DFT results

Compound  System  Theory  Remark  Result
Ni at the Σ3(112)[11̄0] symmetric tilt GB in fcc Rh  solute coverage of 1.41 nm⁻²  DFT-PBEsol  the same calculation in r2SCAN missed its lab check  strongest-binding-site segregation energy, relative to the most stable site in bulk Rh (negative if bound) -0.18 eV
cyclo[C(CH₃)CH(SiI₂)CHCHCH] on Sc/Si-terminated (010)-oriented ScSi (axes chosen so that c < a < b)  -  rev-vdW-DF2  this method missed its lab check; some starts fell apart, so it may be short-lived  formation energy ΔEf with respect to gaseous CH₄, SiH₄, HI and H₂ 1.96 eV
amorphous-phase InGaZnO₄  In atom (bonded to 5 O; 3.01 Å from the defect) at an O vacancy with one H 2.3 Å away (charge -1; as H on metal; the missing O was bonded to 3 In and 1 Ga; the metals nearest to the vacant site are In at 1.9 Å, In at 1.9 Å, Ga at 2.1 Å, In at 2.6 Å and Ga at 3.6 Å)  LAK on r2SCAN geometries  such values missed their lab check, which had only other elements; a learned potential made the glass; it may ionize in a larger cell; metals trap two of the electrons, and in HSE06 such forms are almost never as stable as charge +1  C_Q(¹¹⁵In) -178 MHz
aqueous In(OH)₂(H₂O)-PH₂ + OH⁻ reaction (In–P cleavage, InP cluster model)  +2 explicit H2O, [etchant] = 1 mol/L, alternative to the lowest-barrier path, hydrolytic  r2SCAN-D4/SMD//B3LYP-D4  this method missed its lab check; the vibrations don't confirm a saddle; the metal has fewer neighbors than in many solids, so may react far more easily than its film; the metal may hold too few waters; ωB97M-V's barriers on metals are below measured ones  Gibbs free energy barrier at 25 °C (largest rise from the reactants or any preceding minimum) 111.7 kJ/mol